Computed values

Crystal, Space group, System, Functional, Distance between Mg and its nearest neighbor Sb in the -1 charge state [Å], off-center displacement of Mg (charge state -1) [Å]
gallium aluminum antimonide GaAlSb2, P-4m2, "Mg on the Ga site, chemically ordered alloy", DD-RSH-CAM, 2.73, 0.01